{"formula": "tetragonal K₃AuO₂", "sg": "P4₂/mnm, no. 136", "xc": "r2SCAN meta-GGA", "m*_DOS (electrons) [m₀]": 5.1, "NC (300 K) [per cm³]": 2.9e+20, "splitting between the lowest and second-lowest conduction bands [eV]": 0.23, "hole eff. mass [m₀]": 8.2, "mdh* [m₀]": 21, "effective density of states in the valence band at 300 K [per cm³]": 2.4e+21}
{"formula": "La4Ru3C5", "sg": "C2/m", "xc": "r2SCAN meta-GGA", "enthalpy of formation [eV per atom]": -0.27}